1. Mo2TiS4Se2, free-standing 2D crystal, in the TiSn2S4Se2 lattice: WC (remark: doubtful) E_vac − E_VBM 5.9 eV
2. mercury diiodide (HgI2), free-standing 2D crystal: DFT-LDA E_vac − E_VBM 6.2 eV
3. gallium monotelluride (GaTe), free-standing 2D crystal: PBE0@PBE E_vac − E_VBM 6.0 eV
4. GeSSe, free-standing 2D crystal, -1.5% in-plane biaxial strain: DFT (PBE) (remark: doubtful) E_vac − E_VBM 5.8 eV
5. HfSSe, free-standing 2D crystal: DFT (PBEsol) E_vac − E_VBM 5.7 eV
6. GeSb2Se2Te2, free-standing 2D crystal, εyy = +2%, other strain components zero, y in-plane and ⊥ shortest lattice vector: r2SCAN meta-GGA (remark: doubtful) E_vac − E_VBM 4.6 eV
7. mercury dibromide (HgBr2), free-standing 2D crystal: DFT-LDA E_vac − E_VBM 7.0 eV
8. BiSnSbTe4, free-standing 2D crystal: DFT (PBEsol) (remark: doubtful) E_vac − E_VBM 5.1 eV
9. ordered In0.75Ga0.25S, free-standing 2D crystal: r2SCAN+D3(BJ) (remark: doubtful) E_vac − E_VBM 6.7 eV
10. Pb3CdO4, free-standing 2D crystal, +1.6% in-plane biaxial strain: DFT-LDA E_vac − E_VBM 4.4 eV
11. indium tribromide (InBr3), free-standing 2D crystal: HSE06@PBE E_vac − E_VBM 8.2 eV
12. CrCl3, sheet: revPBE E_vac − E_VBM 6.6 eV
13. In2S3, sheet: TPSS E_vac − E_VBM 5.9 eV
14. Bi2Te3, sheet, +2% uniaxial strain along a shortest lattice vector: HSE06@PBE E_vac − E_VBM 5.6 eV
15. SnO, sheet: r2SCAN+D3(BJ) E_vac − E_VBM 5.7 eV
16. dibismuth triselenide (Bi2Se3), free-standing 2D crystal: RPBE E_vac − E_VBM 5.6 eV
17. ordered Hf0.75Ti0.25S2, free-standing 2D crystal, -2% in-plane biaxial strain: HSE06+D3(BJ) E_vac − E_VBM 6.5 eV
18. zinc aluminum sulfide (ZnAl2S4), free-standing 2D crystal: SCAN E_vac − E_VBM 5.3 eV
19. Na2H6SnO6, free-standing 2D crystal: HSE06@PBE E_vac − E_VBM 7.4 eV
20. ordered SnS1.5Se0.5, free-standing 2D crystal: PBE+SOC (remark: doubtful) E_vac − E_VBM 6.2 eV
21. HfZrSn2Se8, sheet, +2.4% uniaxial strain along a shortest lattice vector, other dimensions held: HSE06 hybrid DFT E_vac − E_VBM 6.4 eV
22. SnZrS4, free-standing 2D crystal, εyy = +2%, other strain components zero, y in-plane and ⊥ shortest lattice vector: DFT-LDA E_vac − E_VBM 6.6 eV
23. SnHfS4, free-standing 2D crystal, in the TiSnS4 lattice: AM05 E_vac − E_VBM 6.2 eV
24. GaIn5Se6, free-standing 2D crystal: r2SCAN meta-GGA (remark: doubtful) E_vac − E_VBM 6.1 eV